Simulation summary

Compound & System & Theory & Remark & Base-10 log of the elementary-step rate constant, in s⁻¹, from the adsorbed initial state at 300 °C & Base-10 log of the elementary-step rate constant, in s⁻¹, from the adsorbed initial state at 400 °C \\
\hline
amorphous SiO2 with 4.1 OH per nm² & reaction (O)2SiH(NMe2)* + H2O → (O)2SiH(OH)* + HNMe2 (co-reactant's ligand exchange; following O-H* + SiH(NMe2)3 → O-SiH(NMe2)2* + HNMe2 and then O-H* + O-SiH(NMe2)2* → (O)2SiH(NMe2)* + HNMe2; the grafted Si is bonded to two O of the surface), 1.45 nm² cell & transition-state theory on rev-vdW-DF2//r²SCAN+rVV10 & r2SCAN+rVV10 missed its lab check on barriers; one patch of a glass that a learned potential made & 7.0 & 7.7 \\